DFT results

1. amorphous Si65Mg35 oxynitride with 56% N: r2SCAN+rVV10 (remark: a learned potential made the glass) high-frequency dielectric constant 3.36, ε(0) 8.73
2. amorphous Si76Ca24 oxynitride with 52% N: r2SCAN+rVV10 (remark: a learned potential made the glass) high-frequency dielectric constant 3.34, ε(0) 9.88
3. amorphous La41.5O50.9N7.6: r2SCAN+rVV10 (remark: a learned potential made the glass) high-frequency dielectric constant 4.72, ε(0) 29.3
4. amorphous Ta15.4Ti8.7La8O67.9: r2SCAN+rVV10 (remark: a learned potential made the glass) high-frequency dielectric constant 4.48, ε(0) 24.1
5. amorphous Si:H (22 at.% H, ρ = 2.140 g/cm³): r2SCAN+rVV10 (remark: a learned potential made the glass) high-frequency dielectric constant 13.2, ε(0) 14.9
6. amorphous Ge44Se38Te18: r2SCAN+rVV10 (remark: a learned potential made the glass) high-frequency dielectric constant 11.7, ε(0) 20.0
7. amorphous Hf51Al49 oxynitride with 14% N: r2SCAN+rVV10 (remark: a learned potential made the glass) high-frequency dielectric constant 4.03, ε(0) 15.2
8. amorphous Hf15.3La13.8Zr9.2O46.3N15.4: r2SCAN+rVV10 (remark: a learned potential made the glass) high-frequency dielectric constant 5.03, ε(0) 24.6
9. amorphous Hf70Sc18Al12 oxynitride with 50% N: r2SCAN+rVV10 (remark: a learned potential made the glass) high-frequency dielectric constant 5.78, ε(0) 25.6
10. amorphous Ta67Si33 oxide: r2SCAN+rVV10 (remark: a learned potential made the glass) high-frequency dielectric constant 3.48, ε(0) 11.6
11. amorphous Al18.5Si18.5O59.2N3.8: r2SCAN+rVV10 (remark: a learned potential made the glass) high-frequency dielectric constant 2.57, ε(0) 6.00
12. amorphous Si26.2Ba10.7O63.1: r2SCAN+rVV10 (remark: a learned potential made the glass) high-frequency dielectric constant 2.55, ε(0) 8.12
13. amorphous germanium-antimony-selenium (20 at.% Ge, 26 at.% Sb and 54 at.% Se): r2SCAN+rVV10 (remark: a learned potential made the glass) high-frequency dielectric constant 10.8, ε(0) 25.4
14. amorphous Si27.8Zn8.3O63.9: r2SCAN+rVV10 (remark: a learned potential made the glass; the cells have voids) high-frequency dielectric constant 2.31, ε(0) 5.28
15. amorphous selenium: r2SCAN+rVV10 (remark: a learned potential made the glass) high-frequency dielectric constant 7.12, ε(0) 8.29
16. amorphous germanium-arsenic-selenium (15 at.% Ge, 35 at.% As and 50 at.% Se): r2SCAN+rVV10 (remark: a learned potential made the glass) high-frequency dielectric constant 8.30, ε(0) 11.3